First-principles data

CHNH₂(ads) → CNH₂(ads) + H(ads) on Al₃Sc(111) with mixed Al/Sc termination by harmonic transition-state theory on RPBE//rev-vdW-DF2 -> log10 of the forward rate constant in s⁻¹ at 200 °C 1.8, log10 of the forward rate constant in s⁻¹ at 300 °C 3.9, log10 of the forward rate constant in s⁻¹ at 400 °C 5.4, log10 of the reverse reaction rate per site in s⁻¹ at unit coverages and 300 °C 7.8
methylated amorphous SiO2 (a model of SiOCH), with 2.8 Si-CH3 and 1.4 OH per nm², reaction toluidine → C7H8N* + H* (by N-H scission, opening one of the surface's Si-O bonds; toluidine = p-toluidine), 1.45 nm² cell, gas at 10 Pa by transition-state theory on ωB97M-V//r2SCAN+rVV10 (remark: r2SCAN+rVV10 missed its lab check on sticking probabilities; one patch of a glass that a learned potential made; the product can fall back, so it assumes a further step that takes 1 s; the slab may have a lower form; with estimated vibrations) -> log10 of net reaction events per site per second at 150 °C, disregarding competing reactions -19.4, log10 of net reaction events per site per second at 250 °C, disregarding competing reactions -18.6, log10 of net reaction events per site per second at 350 °C, disregarding competing reactions -18.0, log10 of net reaction events per site per second at 450 °C, disregarding competing reactions -17.6
graphite(0001) surface, one impact of a neutral 42 eV Ar atom, incident along the normal, aimed at a point 0.1 Å from the highest C atom, on a line that passes 0.10 Å from C at the top and 1.36 Å from C at the top, slab at 0 K by r2SCAN molecular dynamics (remark: one trajectory, not a mean) -> E_kin of the remaining atoms at the final time step (160 fs) 16.36 eV, final ΔE_pot (t = 160 fs) 11.24 eV, E_diss (damping into the surrounding solid, end of the 160 fs run) 5.49 eV
amorphous indium gallium zinc oxide with an atomic ratio of In:Ga:Zn = 3:1:2, O atom (bonded to 1 In and 3 Zn; 3.39 Å from the defect) at interstitial H (charge +1; as a hydroxyl; nearest metals In at 2.5 Å, Zn at 2.5 Å, Zn at 2.5 Å, Ga at 2.7 Å and Ga at 3.0 Å) by r2SCAN (remark: not checked against measurements; a learned potential made the glass; without the cell's charged background, about 0.2 eV higher per unit of positive charge; with the core hole its sign may differ) -> initial-state oxygen 1s core-electron binding energy minus its mean value in the film without defects 0.03 eV, ΔEB(O 1s, initial state) with respect to the same site in the defect-free cell 0.16 eV